DFT results

Crystal & System & Theory & Remark & Zn 2p3/2 binding energy shift relative to the substrate peak [eV] \\
\hline
bare amorphous InGaZnO4 & Zn atom (bonded to 2 Cl, and to 2 O of the surface) of intact adsorbed ZnCl2, coverage 0.86 per nm² & PBEsol ΔSCF on r2SCAN+rVV10 geometries & its lab check passed, but had no case like this; one small patch, and a learned potential made the glass & 1.18 \\